We ran r2SCAN on Ca<sub>2</sub>YS<sub>3</sub> in P-3m1, trigonal and found that its incompressibility is 73 GPa.